Simulation summary

compound & space group & case & functional & work function [eV] \\
\hline
RbUAuTe$_3$ & No. 63 & (110) facet, slab thickness = 8.3 Å & GGA-PBEsol & 3.96 \\